Pb2ZrTiO6 [Pmm2] / PBEsol (remark: without LO-TO splitting) / highest-frequency Γ mode without LO–TO splitting 714 1/cm
Cd3SSe2 [I-4m2] / optB88-vdW / theoretical band gap 0.64 eV
Hf3SnO8 [Amm2] / GW (G₀W₀@PBE) / theoretical smallest direct gap 4.503 eV
Ta2Si3C5 [R3m] / MACE-MPA-0 (machine-learned potential) / mean atomic volume 11.9 Å³ per atom